Simulation summary

Compound & Space group & Case & Functional & Remark & Result \\
\hline
Ti5Si3 & P6_3/mcm & Li atom occupying a Ti lattice site, energetically preferred inequivalent site, rich-limit μ set by the bulk elements or by vacancies forming spontaneously, secondary compounds excluded & PBEsol on r²SCAN geometries & not checked against measurements & heat of solution of bulk lithium at the Ti-rich limit 1.56 eV; heat of solution of bulk lithium at the Si-rich limit 0.22 eV \\
SiO2 (amorphous) & - & one Ne atom, most favorable site in one cell, center to nearest glass atom 3.02 Å before insertion, shortest contact after insertion 3.04 Å for Ne–O & r²SCAN on r²SCAN+rVV10 geometries & not checked against measurements; a learned potential made the glass & insertion energy (from the gas phase, negative when bound) -0.07 eV \\
TiSi2 & Fddd & boron trapped by the silicon vacancy, 3 Si and 3 Ti around B, counting Si vacancy formation relative to pure Si, B chemical potential set by its α-rhombohedral phase & RPBE on rescaled r²SCAN geometries & not checked against measurements & solution energy without ZPE correction 1.84 eV \\
single interstitial Ni atom in a-CaMgSi2O6 & - & charge state +3, EF at midgap, averaged over the lowest-energy site of each cell & PBEsol on r²SCAN geometries & not checked against measurements; a learned potential made the glass; charge or spin leaves the guest in some cells & dissolution energy relative to bulk Ni 4.84 eV; solution energy relative to a free Ni atom -0.62 eV \\